orthorhombic AmBaO3 (space group Imma, #74) by DFT-HSE06 => theoretical minimum direct band gap 2.23 eV
NdPt2Si2 (space group P4/nmm) by DFT-r2SCAN => absorption cross section per particle volume (C_abs/V) for a small sphere immersed in water, 400 to 700 nm 20 μm²/μm³, absorption cross section per particle volume (C_abs/V) for a small sphere immersed in water, 700 to 1350 nm 7.5 μm²/μm³
Ca3Sn5 (space group Cmcm) by DFT-r2SCAN => DOS at EF 0.36 per eV per atom
monoclinic ZnIr (space group C2/m, #12) by DFT-r2SCAN => absorption cross section per particle volume (C_abs/V) for a small sphere immersed in water, 400 to 700 nm 10 μm²/μm³, absorption cross section per particle volume (C_abs/V) for a small sphere immersed in water, 700 to 1350 nm 4.6 μm²/μm³
Gd2Co7-type Ni7Y2 by DFT-r2SCAN => modulus of rigidity 64.2 GPa, elastic modulus (E) 169 GPa, Poisson's ratio 0.31, ρ_calc 7.86 g/cm³, modulus of hydrostatic compression 150 GPa, universal anisotropic index 0.17
K3Ti2Br9 (space group P21) by r2SCAN+U+rVV10 => enthalpy of formation -1.68 eV per atom
tetragonal Au5Ca2Ge2 (space group P4/mmm, #123) by DFT-r2SCAN => enthalpy of formation -0.49 eV per atom
tetragonal Ni4CaAs3 (space group P4/mmm, #123) by DFT-r2SCAN => Ni 3d PDOS per atom integrated over occupied states 8.9, centre of gravity of the occupied Ni 3d states with respect to the Fermi energy -2.06 eV, As 4s PDOS per atom integrated over occupied states 1.7, centre of gravity of the occupied As 4s states with respect to the Fermi energy -12.32 eV, As 4p PDOS per atom integrated over occupied states 4.0, centre of gravity of the occupied As 4p states with respect to the Fermi energy -4.66 eV